DFT results

Task: estimate the LDA+U result for Al1 O2 Se2 V1 (#187) (under 6 GPa pressure) (remark: doubtful).
Answer: near-E_F spin polarization -22.73 %

Task: estimate the r2SCAN result for RuNbO4 (I-4m2) (remark: doubtful).
Answer: near-E_F spin polarization -71.61 % and largest atomic spin magnetic moment 0.802 Bohr magnetons

Q: What does r2SCAN give for L12 PtNi3 (Pm-3m) (on the lattice of PtCu3)?
A: The near-E_F spin polarization is -77.16 % and the largest atomic spin magnetic moment is 0.893 Bohr magnetons.

Task: estimate the PBEsol result for Ce1 S6 Sr2 W1 (#123).
Answer: near-E_F spin polarization -0.49 %

Task: estimate the RPBE result for O6 Ru1 Sr2 Zr1 (#123).
Answer: near-E_F spin polarization -62.11 %

Task: estimate the PBEsol result for Cl4 Na2 Ni1 (#141) (remark: doubtful).
Answer: near-E_F spin polarization -99.71 %

Q: What does PBEsol give for Cu1 O3 Zn2 (#5)?
A: The near-E_F spin polarization is -50.07 %.

Q: What does PBEsol give for Mo1 N2 O2 Sc2 (#187) (constrained to the Y2MoN2O2 lattice) (remark: doubtful)?
A: The near-E_F spin polarization is -15.15 % and the largest atomic spin magnetic moment is 0.675 Bohr magnetons.